- IrCrSbO6 [No. 102]: r2SCAN+U field gradient Vzz (Cr) 1.51 ×10²¹ V/m², field gradient's asymmetry (Cr) 0.54, quadrupole coupling size (Cr) 5.47 MHz, highest NQR line (Cr) 2.86 MHz, field gradient Vzz (Sb) 7.47 ×10²¹ V/m², field gradient's asymmetry (Sb) 0.22
- 12R-CrNaCs2F6: r2SCAN+U field gradient Vzz (Na) -0.012 ×10²¹ V/m², field gradient's asymmetry (Na) 0.00, quadrupole coupling size (Na) 0.029 MHz, highest NQR line (Na) 0.015 MHz
- InCdAsS [No. 160]: r2SCAN+rVV10 field gradient Vzz (As) -2.87 ×10²¹ V/m², field gradient's asymmetry (As) 0.00, quadrupole coupling size (As) 21.6 MHz, highest NQR line (As) 10.8 MHz, field gradient Vzz (S) 1.61 ×10²¹ V/m², field gradient's asymmetry (S) 0.00
- YSBr [Pmmn]: r2SCAN+rVV10 field gradient Vzz (Br) -8.34 ×10²¹ V/m², field gradient's asymmetry (Br) 0.34, quadrupole coupling size (Br) 62.2 MHz, highest NQR line (Br) 31.7 MHz
- NpAuRbSe3 [No. 63]: r2SCAN+rVV10 field gradient Vzz (Rb) 1.67 ×10²¹ V/m², field gradient's asymmetry (Rb) 0.70, quadrupole coupling size (Rb) 5.40 MHz, highest NQR line (Rb) 2.91 MHz
- Mn2Pd2PtAu2 [C2/m]: DFT-r2SCAN field gradient Vzz (Mn) -1.37 ×10²¹ V/m², field gradient's asymmetry (Mn) 0.58, quadrupole coupling size (Mn) 10.9 MHz, highest NQR line (Mn) 3.09 MHz, field gradient Vzz (Pd) 3.38 ×10²¹ V/m², field gradient's asymmetry (Pd) 0.04
- ZrScCSe [No. 187]: DFT-r2SCAN field gradient Vzz (Sc) -0.18 ×10²¹ V/m², field gradient's asymmetry (Sc) 0.00, quadrupole coupling size (Sc) 0.945 MHz, highest NQR line (Sc) 0.203 MHz, field gradient Vzz (Zr) 2.20 ×10²¹ V/m², field gradient's asymmetry (Zr) 0.00
- Ga6V10N [No. 162]: DFT-r2SCAN field gradient Vzz (Ga) -6.87 ×10²¹ V/m², field gradient's asymmetry (Ga) 0.74, quadrupole coupling size (Ga) 28.4 MHz, highest NQR line (Ga) 15.4 MHz, field gradient Vzz (N) -0.14 ×10²¹ V/m², field gradient's asymmetry (N) 0.00
- PtIr3Ba2Sb4 [No. 115]: DFT-r2SCAN field gradient Vzz (Ba) 1.27 ×10²¹ V/m², field gradient's asymmetry (Ba) 0.69, quadrupole coupling size (Ba) 7.24 MHz, highest NQR line (Ba) 3.89 MHz
- ordered Hf0.5Zr0.5Mo2 [No. 216]: DFT-r2SCAN field gradient Vzz (Hf) 0.00 ×10²¹ V/m², field gradient Vzz (Zr) 0.00 ×10²¹ V/m², field gradient Vzz (Mo) 0.92 ×10²¹ V/m², field gradient's asymmetry (Mo) 0.00, quadrupole coupling size (Mo) 0.490 MHz, highest NQR line (Mo) 0.147 MHz
- Y3Mg3CuAgAl [P-6]: DFT-r2SCAN field gradient Vzz (Y) 3.81 ×10²¹ V/m², field gradient's asymmetry (Y) 0.57, field gradient Vzz (Mg) -0.17 ×10²¹ V/m², field gradient's asymmetry (Mg) 0.20, quadrupole coupling size (Mg) 0.806 MHz, highest NQR line (Mg) 0.240 MHz
- Hf3FeN [Cmcm]: DFT-r2SCAN field gradient Vzz (Fe) -4.42 ×10²¹ V/m², field gradient's asymmetry (Fe) 0.86, field gradient Vzz (N) 0.83 ×10²¹ V/m², field gradient's asymmetry (N) 0.36, quadrupole coupling size (N) 0.413 MHz, highest NQR line (N) 0.346 MHz